With r2SCAN, we obtain for LaNNi2Si2 (I4/mmm) a wavelength of the dip in reflectivity of 580 nm and a reflectance at the local minimum of the reflection spectrum of 32 %.